Simulation summary

monoclinic ordered ZnGeP0.5As1.5 in C2, monoclinic was studied in mBJ, where its hole effective mass (harmonic mean over directions) equals 0.217 m0.
Within GGA-PBEsol, ScNbO4 in I41/a is found to have a hole effective mass (harmonic mean over directions) of 1.703 m0.
Na2ZnSiSe4 in I-42m was studied in N12, where its hole effective mass (harmonic mean over directions) equals 0.963 m0, its Voigt–Reuss–Hill shear modulus equals 14.43 GPa, its E_VRH equals 37.33 GPa, its second-order elastic constant C11 equals 38.45 GPa and its second-order elastic constant C12 equals 29.20 GPa.
trigonal ordered Ga0.5Al0.5As0.5Sb0.5 in P3m1, trigonal was studied in r²SCAN, where its hole effective mass (harmonic mean over directions) equals 0.167 m0.
Within r2SCAN+D3(BJ), Sr4Te2Br3Cl in Cm (remark: doubtful) is found to have a hole effective mass (harmonic mean over directions) of 0.794 m0.
Within r²SCAN, orthorhombic Ba2 Bi2 Mg1 in Cmc2_1, orthorhombic is found to have a hole effective mass (harmonic mean over directions) of 0.259 m0.
Within HSE06, ZnCdSn3O8 in Cm (remark: doubtful) is found to have a hole effective mass (harmonic mean over directions) of 2.282 m0.
tetragonal Be1 Sb4 Si2 Zn1 in I-4, tetragonal was studied in HSE06, where its hole effective mass (harmonic mean over directions) equals 0.164 m0.